First-principles data

We ran r²SCAN+rVV10 on the LaPd3(111)/Sr3P2O8(0001) interface and found that its shortest distance across is 2.54 Å and its interface dipole is 1.83 eV. When V3Sc on amorphous Al2O3 is calculated with r2SCAN (remark: a learned potential made the glass; this method failed a lab check: effective work function on HfO₂), the effective work function is 3.52 eV. We ran r²SCAN+rVV10 on the SiC(110) [F-43m]/La2Hf2O7(110) interface and found that its work of separation is 1.39 J/m², its shortest distance across is 1.67 Å and its interface dipole is 1.46 eV. When Cr(110)/1L GeS is calculated with r²SCAN+rVV10 with HSE06 band edges (remark: the sheet didn't stay whole; this method failed a lab check: a barrier's change between two contacts, against spectra), the electron barrier is 1.57 eV and the hole barrier is 0.828 eV. When Im-3m W(110) on Fd-3m Gd2Sn2O7(110) is calculated with r²SCAN+rVV10, the shortest distance across is 1.84 Å and the interface dipole is 2.06 eV. We ran r²SCAN+rVV10 on the ZrRu(111)/FePt(101) interface and found that its work of separation is 4.02 J/m², its shortest distance across is 2.50 Å and its contact potential is -0.666 eV. When the TiN(100)/AcBr3(10-11) interface is calculated with r²SCAN+rVV10, the shortest distance across is 2.77 Å and the interface dipole is -0.706 eV. We ran r²SCAN+rVV10 on the Mg2NF(001)/K2Te(111) interface and found that its work of separation is 0.309 J/m², its shortest distance across is 2.64 Å and its interface dipole is 0.885 eV.